With LAK, we obtain for monoclinic ZrPdTe2S2 in P2/m, no. 10 (remark: doubtful: it includes the strain energy of another functional's geometry) a formation energy per atom of -0.67 eV atom⁻¹.
With r2SCAN+rVV10, we obtain for GaBN2 in P-6m2 a ρ of 3.603 g/cc, an average nearest-neighbor distance ⟨d_NN⟩ of 1.689 angstrom, a length of lattice vector a of 2.926 angstrom, a lattice parameter c of 6.749 angstrom and an average of the 3 shortest interatomic distances from the Ga site of 1.689 angstrom.